First-principles data

At the HSE level, monoclinic AgCd2Cu3Si2Te8 (space group C2, no. 5) shows a Cu2CdSiTe4–Ag2CdSiTe4 mixing energy (I-42m endmembers as reference) of 3.751 meV/atom. According to PBEsol+D3(BJ), CuAgCdSiTe4 (space group C2) (remark: doubtful: it includes the strain energy of another functional's geometry) has a Cu2CdSiTe4–Ag2CdSiTe4 mixing energy (I-42m endmembers as reference) of -1.174 meV/atom.